Computed values

Calculations on trigonal SnGe4Si (space group P3m1) with PET-OMAD-S (machine-learned potential) yield a lowest Γ-point phonon frequency excluding acoustic modes (imaginary reported as negative) of 40.87 cm-1.